Computed values

Compound	Space group	Method	Result
Mo4Rh3Pt2	C2/m	r2SCAN	mean Bader charge (Mo) 0.79 e; mean Bader charge (Rh) -0.45 e; mean Bader charge (Pt) -0.92 e
VFeRuSi	F-43m	r2SCAN	absorption of a small sphere in water (400 to 700 nm) 8.2 μm²/μm³; absorption of a small sphere in water (700 to 1350 nm) 3.3 μm²/μm³